Computed values

* Ba2MgSi2O7 [C2/c], electrons: r²SCAN + spin-orbit coupling thermoelectric power at 600 K and a carrier density of 1e+18 cm⁻³ -486 μV/K, thermoelectric power at 600 K and a carrier density of 1e+19 cm⁻³ -290 μV/K, thermoelectric power at 600 K and a carrier density of 1e+20 cm⁻³ -118 μV/K
* Al₂SiSe [I4̄2d, #122], free holes: r²SCAN + spin-orbit coupling thermoelectric power at 600 K and a carrier density of 1e+18 cm⁻³ 716 μV/K, thermoelectric power at 600 K and a carrier density of 1e+19 cm⁻³ 518 μV/K, thermoelectric power at 600 K and a carrier density of 1e+20 cm⁻³ 322 μV/K, thermoelectric power at 600 K and a carrier density of 1e+21 cm⁻³ 143 μV/K